DFT results

Crystal  Space group  Functional  Formation energy per atom [eV per atom]
YTh3C4  Cmmm  GGA-PBEsol  -0.2